DFT results

| formula | space group | method | enthalpy of formation [eV/atom] |
|---|---|---|---|
| BaGd2O3 | C2/m, #12 | GGA-PBEsol | -2.88 |